Computed values

HgCd4Se4Te in Imm2 was studied in HSE06, where its crystallographic density D_x equals 5.996 g/cm3, its mean nearest-neighbour distance equals 2.685 angstrom, its a-axis length equals 4.415 angstrom, its unit-cell parameter b equals 4.415 angstrom, its c lattice constant equals 31.08 angstrom and its average distance from the Cd site to its 4 nearest neighbors equals 2.705 angstrom.
Within r2SCAN, YInCu2O4 in #166 (2/2 SL) is found to have a crystallographic density D_x of 5.617 g/cm3, a mean nearest-neighbour distance of 1.927 angstrom, an a-axis length of 3.430 angstrom, a c lattice constant of 68.74 angstrom, a mean interatomic distance between yttrium and its 6 nearest neighbouring atoms of 2.253 angstrom and a mean interatomic distance between indium and its 6 nearest neighbouring atoms of 2.220 angstrom.
Experimentally, Ta2Al (P42/mnm) has a density of 12.774 g/cm³ (X-ray). Within r2SCAN, Ta2Al in #63 is found to have a crystallographic density D_x of 12.52 g/cm3, a mean nearest-neighbour distance of 2.829 angstrom, an a-axis length of 4.026 angstrom, a unit-cell parameter b of 12.90 angstrom, a c lattice constant of 3.973 angstrom and a mean first-shell distance ⟨R⟩ for the Ta site of 2.985 angstrom.
In the lab, Ca3Nb2O8 (phase not stated) shows a density of 4.23 g/cm³. Within HSE06, Ca3Nb2O8 in #12 is found to have a crystallographic density D_x of 3.769 g/cm3, a mean nearest-neighbour distance of 1.936 angstrom, an a-axis length of 10.55 angstrom, a unit-cell parameter b of 5.907 angstrom, a c lattice constant of 6.672 angstrom and a conventional-cell β of 113.2 deg.
Within r2SCAN, Ga3AlN3P in #156 is found to have a crystallographic density D_x of 4.919 g/cm3, a mean nearest-neighbour distance of 1.979 angstrom, an a-axis length of 3.315 angstrom, a c lattice constant of 10.97 angstrom and a mean first-shell distance ⟨R⟩ for the Ga site of 2.050 angstrom.
Within r2SCAN, Pt2Cu5Ni in #139 is found to have a crystallographic density D_x of 12.87 g/cm3, a mean nearest-neighbour distance of 2.591 angstrom, an a-axis length of 5.183 angstrom, a c lattice constant of 7.366 angstrom, a mean interatomic distance between nickel and its 12 nearest neighbouring atoms of 2.596 angstrom and a mean interatomic distance between copper and its 12 nearest neighbouring atoms of 2.596 angstrom.
Within r2SCAN, Hf5Pt3 in #115 is found to have a crystallographic density D_x of 16.51 g/cm3, a mean nearest-neighbour distance of 2.699 angstrom, an a-axis length of 5.306 angstrom, a c lattice constant of 5.278 angstrom and a mean first-shell distance ⟨R⟩ for the Hf site of 2.721 angstrom.
Within r2SCAN, WMoCo2 in Cmmm is found to have a crystallographic density D_x of 12.94 g/cm3, a mean nearest-neighbour distance of 2.616 angstrom, an a-axis length of 5.274 angstrom, a unit-cell parameter b of 7.342 angstrom, a c lattice constant of 2.636 angstrom and an average distance from the W site to its 12 nearest neighbors of 2.623 angstrom.
Within PBEsol, Cu2AuZn3 in #123 is found to have a crystallographic density D_x of 10.80 g/cm3, a mean nearest-neighbour distance of 2.557 angstrom, an a-axis length of 2.937 angstrom, a c lattice constant of 9.275 angstrom and an average distance from the Cu site to its 12 nearest neighbors of 2.655 angstrom.
Within r2SCAN, LiBiSSe in R3m is found to have a crystallographic density D_x of 5.922 g/cm3, a mean nearest-neighbour distance of 2.792 angstrom, an a-axis length of 4.038 angstrom, a c lattice constant of 19.47 angstrom and an average distance from the Li site to its 6 nearest neighbors of 2.800 angstrom.
Hf3Au in #223 was studied in r2SCAN, where its crystallographic density D_x equals 15.11 g/cm3, its mean nearest-neighbour distance equals 2.800 angstrom, its a-axis length equals 5.440 angstrom and its mean interatomic distance between hafnium and its 14 nearest neighbouring atoms equals 3.161 angstrom.
Ca3In6BiSb2 in #12 was studied in r2SCAN, where its crystallographic density D_x equals 6.382 g/cm3, its mean nearest-neighbour distance equals 3.226 angstrom, its a-axis length equals 12.13 angstrom, its unit-cell parameter b equals 6.551 angstrom, its c lattice constant equals 8.311 angstrom and its conventional-cell β equals 96.35 deg.